DFT results

- Mg5Pd3Ag (P63/mcm): DFT (r2SCAN) width of the hyperbolic frequency range 0.00 eV, mean imaginary part of the interband dielectric function from 800 to 2500 nm 32
- hexagonal Ti$_{6}$InSb$_{2}$ (P$\bar{6}$2m): DFT (r2SCAN) width of the hyperbolic frequency range 0.00 eV, mean imaginary part of the interband dielectric function from 800 to 2500 nm 39
- orthorhombic Y$_{4}$PdCu$_{3}$ (Pmm2): DFT (r2SCAN) width of the hyperbolic frequency range 0.00 eV, mean imaginary part of the interband dielectric function from 800 to 2500 nm 41
- rhombohedral Sr$_{2}$Ca$_{2}$Ag$_{15}$ (R$\bar{3}$m): DFT (r2SCAN) width of the hyperbolic frequency range 0.00 eV, mean imaginary part of the interband dielectric function from 800 to 2500 nm 36
- orthorhombic ScRuZn (Imma): DFT (r2SCAN) width of the hyperbolic frequency range 0.00 eV, mean imaginary part of the interband dielectric function from 800 to 2500 nm 38
- Hf2Ni6Ge (P-3m1): DFT (r2SCAN) width of the hyperbolic frequency range 0.00 eV, mean imaginary part of the interband dielectric function from 800 to 2500 nm 45
- tetragonal SrLa$_{4}$Al$_{5}$ (P4/mmm): DFT (r2SCAN) width of the hyperbolic frequency range 0.00 eV, mean imaginary part of the interband dielectric function from 800 to 2500 nm 34
- hexagonal RhIn$_{6}$Ge$_{2}$ (P$\bar{6}$2m): DFT (r2SCAN) width of the hyperbolic frequency range 0.00 eV, mean imaginary part of the interband dielectric function from 800 to 2500 nm 66